Calculated properties

Compound; Space group; System; Method; Hole conductivity effective mass (directional harmonic mean) [m₀]
Li2TaNbO6; R-3; at 4 GPa; GGA-PBE; 1.644